{"compound": "Cs1 H2 I1", "space_group": "Pmmn", "system": "(010) surface plane, film 11.1 angstroms in thickness", "method": "PET-OMat-S (machine-learned potential)", "surface formation energy [J m⁻²]": 0.10}
{"compound": "chromium diarsenide (CrAs₂)", "space_group": "Cmc2₁", "system": "(100) surface plane, film 9.1 angstroms in thickness", "method": "PBEsol+DMFT", "largest screened d-shell local moment in the paramagnetic phase [μB]": 3.958, "instantaneous d-shell moment (maximum over sites) [μB]": 4.100}
{"compound": "Au2Ga2Sn", "space_group": "P63/mmc", "system": "(0001) surface, 6.4 Å film", "method": "rev-vdW-DF2", "remark": "doubtful", "electronic DOS in a window of about ±0.2 eV centered on the Fermi energy [states/eV per atom]": 0.541}
{"compound": "ScInGaN3", "space_group": "Cc", "system": "neutral In vacancy, 36-atom cell, from the pure elements", "method": "r²SCAN+rVV10", "formation enthalpy [eV]": 6.46}
{"compound": "Hg1 Si1 Te4 Tl2", "space_group": "I4̄2m", "method": "PBEsol", "atomic volume [Å3/atom]": 30.3}
{"compound": "Ag1 S2", "space_group": "Cc", "system": "Te dopant on a S site (Te_{S}) (site 4 of 4), 1 out of 24", "method": "r2SCAN", "energy of substitution [eV]": 0.42}
{"compound": "calcium orthostannate (Ca₂SnO₄)", "space_group": "Pbam", "system": "(100) surface plane, film 11.5 angstroms in thickness", "method": "optB88-vdW", "valence band maximum below the vacuum level [eV]": 5.57}
{"compound": "Ga4 Mg1 V2", "space_group": "I4/mmm", "system": "neutral Ga vacancy (Vac_{Ga}), 28 atoms/cell", "method": "vdW-DF", "electronic DOS in a window of about ±0.4 eV centered on the Fermi energy [states/eV per atom]": 0.619}